Computed values

According to HSE06 hybrid DFT, a Sc2FeC2(001) slab (C2/m, #12) (10.8 Å film) (remark: doubtful: it includes the strain energy of another functional's geometry) has a γ_surf of 2.27 J m⁻².
According to HISS, a MgHgS2(010) slab (Cm, #8) (3.8 Å film) has a calculated energy band gap of 3.50 eV.
According to DFT (PBEsol), a Ta2Pd(001) slab (P4/nmm, #129) (9.3 Å film) has a N(E) within ~0.2 eV of E_F of 1.197 states/eV per atom.
According to DFT-LDA, Sc4N2Se3 (C2/m, #12) (remark: doubtful: it includes the strain energy of another functional's geometry) has a ΔH_f of -1.89 eV atom⁻¹.